According to r²SCAN+rVV10, the neutral point defect V_{Se} (site 2 of 3) in Mo1 Se3 Ta1 Te1 (P3m1, trigonal) (24-site supercell, all Δμ = 0 relative to the elemental phases) (remark: doubtful: it includes the strain energy of another functional's geometry) has an E_form of 3.56 eV.
At the r²SCAN level, the neutral point defect V_{Al} in hexagonal close-packed aluminum (48-site supercell, all Δμ = 0 relative to the elemental phases) (remark: doubtful: it includes the strain energy of another functional's geometry) shows an E_form of 0.59 eV. Experimentally, Al (Fm-3m) has a vacancy formation energy of 0.67 eV (monovacancy).
According to GGA-PBE, the neutral point defect V_{Si} (site 4 of 6) in C5 Ge1 Si6 (P1, triclinic) (36-site supercell, all Δμ = 0 relative to the elemental phases) (remark: doubtful: it includes the strain energy of another functional's geometry) has an E_form of 4.03 eV.
According to GGA-PBEsol, the neutral point defect Ga_{Sb} in CuAu-I-type GaAs0.5Sb0.5 (32-atom supercell at +2.4% equibiaxial strain parallel to (001), pure elements as reservoirs) has an E_form of 1.39 eV.
At the PET-OMat-S (machine-learned potential) level, the neutral point defect Pb_{i} in α-Na2MgPb (32-site supercell, all Δμ = 0 relative to the elemental phases) shows an E_form of 0.40 eV.
At the DFT-LDA level, the neutral point defect Sb_{Al} in aluminum antimonide (AlSb) (F-43m, cubic) (32-site supercell, μ_Sb at the Sb-rich limit) (remark: doubtful: it includes the strain energy of another functional's geometry) shows an E_form of 1.31 eV.
According to MACE-MPA-0 (machine-learned potential), the neutral point defect V_{Nb} in Nb1 O8 Ta1 Y2 (C2, monoclinic) (48-site supercell, all Δμ = 0 relative to the elemental phases) has an E_form of 15.66 eV.
According to GGA-PBEsol, the neutral point defect Al_{In} in ordered In0.5Al0.5N (I-42d, tetragonal) (32-site supercell, all Δμ = 0 relative to the elemental phases) has an E_form of -2.47 eV.
At the MACE-MPA-0 (machine-learned potential) level, the neutral point defect V_{Si} (next to 3 Ge and 1 Si) in ordered Si0.5Ge0.5 (P-3m1, trigonal) ((0001) biaxial strain ε = -1.2%, 32-atom cell, Si-rich limit) shows an E_form of 2.06 eV.
According to GGA-PBEsol, the neutral point defect Lu_{Cu} (6-fold site) in Cu5 Lu1 (I-4m2, tetragonal) ((001) biaxial strain ε = -2%, 24-atom cell, Cu-rich limit) has an E_form of 2.74 eV.
According to GGA-PBEsol, the neutral point defect V_{O} (next to 2 Hf) in ordered Zr0.5Hf0.5O2 (P-4m2, tetragonal) (24-atom supercell at +1% equibiaxial strain parallel to (001), pure elements as reservoirs) (remark: doubtful) has an E_form of 6.32 eV.
At the r²SCAN+D3(BJ) level, the neutral point defect S_{Se} in ordered SnS1.5Se0.5 (Imm2, orthorhombic) (24-site supercell, all Δμ = 0 relative to the elemental phases) (remark: doubtful: it includes the strain energy of another functional's geometry) shows an E_form of -0.23 eV.